DFT results

Q: What does HSE give for CdGeO₅Sn (space group C2/c)?
A: The formation energy is -1.57 eV/atom.

Q: What does HSE give for BaLa₂MgSe₅ (space group I4/mcm)?
A: The formation energy is -2.08 eV/atom.

Task: estimate the r²SCAN result for InLa₅Ni₂Pd₂ (space group P2/m).
Answer: formation energy -0.55 eV/atom

Q: What does optB86b-vdW give for Nb₃Se₂ (space group I4/mmm)?
A: The formation energy is -0.62 eV/atom.

Task: estimate the HSEsol result for Bi₈Cl₄₈CuK₂₃ (space group P1).
Answer: formation energy -1.68 eV/atom

Q: What does r²SCAN give for BaLa5ZnS5 (space group P4/nmm)?
A: The formation energy is -2.03 eV/atom.

Task: estimate the HSE result for CaB2C2 (space group I4/mcm).
Answer: formation energy -0.35 eV/atom

Q: What does r²SCAN give for C₈InNb₁₆PbSi₆ (space group P-6)?
A: The formation energy is -0.55 eV/atom.

Q: What does HSE06+D3 give for GaSn3I5Cl4 (space group P-3)?
A: The formation energy is -0.80 eV/atom.

Q: What does r²SCAN+rVV10 give for Ac₁₁RaSb₄Te₈ (space group Pmmm)?
A: The formation energy is -1.72 eV/atom.

Task: estimate the r²SCAN result for Nb₁₀O₄₀ReRhSr₈Tl₄ (space group P4/m).
Answer: formation energy -2.75 eV/atom

Q: What does r²SCAN+rVV10 give for CsGe₂P₃Si (space group Pnma)?
A: The formation energy is -0.34 eV/atom.

Q: What does r²SCAN+U give for Mg11Mo12O48 (space group P-1)?
A: The formation energy is -2.28 eV/atom.

Q: What does r²SCAN give for Y3Ge5 (space group P-62c)?
A: The formation energy is -0.77 eV/atom.

Q: What does r²SCAN give for AlHfIr₄NaSi₂ (space group P4/mmm)?
A: The formation energy is -0.81 eV/atom.

Task: estimate the HSE result for AuO₃₂Sr₁₂Ta₇ (space group P1).
Answer: formation energy -2.82 eV/atom

Task: estimate the HSE result for Zn3O2F2 (space group F-43m).
Answer: formation energy -1.78 eV/atom

Q: What does r²SCAN+rVV10 give for NbSSe (space group P321)?
A: The formation energy is -1.10 eV/atom.

Task: estimate the r²SCAN+rVV10 result for Cs₄H₁₀Mg₃ (space group I4/mmm).
Answer: formation energy -0.34 eV/atom

Task: estimate the r²SCAN result for Al₂CoIr (space group Fm-3m).
Answer: formation energy -0.82 eV/atom

Task: estimate the r²SCAN+rVV10 result for Ti6PdZn (space group P4mm).
Answer: formation energy -0.21 eV/atom

Task: estimate the r²SCAN+rVV10 result for Nb₂PdS₆ (space group C2/m).
Answer: formation energy -0.96 eV/atom

Q: What does r²SCAN give for Cu₂O₁₃W₄ (space group P-1)?
A: The formation energy is -1.98 eV/atom.

Q: What does GGA-PBEsol give for KPt₄Y (space group R-3m)?
A: The formation energy is -0.68 eV/atom.